Formula	Space group	Functional	Result
LaMn₂P₂	I4/mmm	r2SCAN meta-GGA	V_zz(La) 0.47 ×10²¹ V/m²; asymmetry parameter of the electric field gradient at La 0.00; abs(C_Q) for La 2.34 MHz; frequency of the uppermost La NQR line 0.502 MHz; V_zz(Mn) 2.21 ×10²¹ V/m²; asymmetry parameter of the electric field gradient at Mn 0.00
Fe₃Pt₁₂Cu	P4/mmm	r2SCAN meta-GGA	V_zz(Cu) 1.10 ×10²¹ V/m²; asymmetry parameter of the electric field gradient at Cu 0.00; abs(C_Q) for Cu 5.86 MHz; frequency of the uppermost Cu NQR line 2.93 MHz
Ti₄GeC₂S	P6̄m2	r2SCAN meta-GGA	V_zz(Ge) -21.8 ×10²¹ V/m²; asymmetry parameter of the electric field gradient at Ge 0.00; abs(C_Q) for Ge 103 MHz; frequency of the uppermost Ge NQR line 17.2 MHz; V_zz(C) 0.27 ×10²¹ V/m²; asymmetry parameter of the electric field gradient at C 0.00
Zr4Ni2Ga5	P2/m	r2SCAN meta-GGA	V_zz(Ni) 6.04 ×10²¹ V/m²; asymmetry parameter of the electric field gradient at Ni 0.50; abs(C_Q) for Ni 23.7 MHz; frequency of the uppermost Ni NQR line 12.3 MHz
CaScAl₂	P4/mmm	r2SCAN meta-GGA	V_zz(Ca) -0.98 ×10²¹ V/m²; asymmetry parameter of the electric field gradient at Ca 0.00; abs(C_Q) for Ca 0.968 MHz; frequency of the uppermost Ca NQR line 0.208 MHz; V_zz(Sc) 1.99 ×10²¹ V/m²; asymmetry parameter of the electric field gradient at Sc 0.00
NaTlOsF6	P312	r2SCAN meta-GGA	V_zz(F) 13.9 ×10²¹ V/m²; asymmetry parameter of the electric field gradient at F 0.47
CaYbPBr	R3m	r²SCAN+rVV10	V_zz(Br) -2.02 ×10²¹ V/m²; asymmetry parameter of the electric field gradient at Br 0.00; abs(C_Q) for Br 15.1 MHz; frequency of the uppermost Br NQR line 7.53 MHz
KBaCuBr₄	P2₁/m	r²SCAN+rVV10	V_zz(K) -0.51 ×10²¹ V/m²; asymmetry parameter of the electric field gradient at K 0.32; abs(C_Q) for K 0.743 MHz; frequency of the uppermost K NQR line 0.378 MHz; V_zz(Ba) 6.84 ×10²¹ V/m²; asymmetry parameter of the electric field gradient at Ba 0.87